DFT results

Calculations on ScRh2Pt (P4/mmm, no. 123) with r2SCAN+rVV10 yield a computed band gap of 0.00 eV.

With DFT-HSE06, we obtain for Cs2Ga2As2O (C2/m) (+2.25% shear strain between [100] and [010]) a computed band gap of 1.65 eV.

Calculations on TlRbSe (F-43m, no. 216) with DFT-HSE06 yield a computed band gap of 1.89 eV.

Calculations on Al2Sc3N5 (C2/m) with LC-ωPBE yield a computed band gap of 6.40 eV.